First-principles data

## Cs2I3Br (Cm)
WC results
remark: doubtful: it includes the strain energy of another functional's geometry
mixing enthalpy with respect to C2/m CsBr2 and C2/m CsI2: -20.30 meV per atom

## Cs2IBr3 (Cm)
PET-OMAD-S (machine-learned potential) results
remark: doubtful: the cell and its end members may not have kept one structure
mixing enthalpy with respect to C2/m CsBr2 and C2/m CsI2: -31.03 meV per atom